Calculated properties

## TiMgLi2O4 in I-4m2, no. 119, neutral Ti-on-Mg antisite (Ti_Mg), calculated in a cell of 40 atoms
r²SCAN+D3(BJ) results
calculated widest gap near the Fermi level: 3.049 eV
calculated gap between filled and empty levels: 0.000 eV

## CdZn2Te3 in C2221
HSE06 results
calculated widest gap near the Fermi level: 1.932 eV
calculated gap between filled and empty levels: 1.932 eV

## Ag3PSe4 in Pmn21, no. 31, Ni incorporated on the Ag sublattice (Ni_Ag) (site 2 of 2), 1/12 substitution
r²SCAN results
calculated widest gap near the Fermi level: 0.518 eV
calculated gap between filled and empty levels: 0.518 eV

## GeBi4Te7 in P-3m1, no. 164, Cd incorporated on the Bi sublattice (Cd_Bi) (site 2 of 2), 1/12 substitution
HSE06 results
calculated widest gap near the Fermi level: 0.924 eV
calculated gap between filled and empty levels: 0.000 eV
experiment: undoped GeBi4Te7 (P-3m1): band gap 0.22 eV (0 K)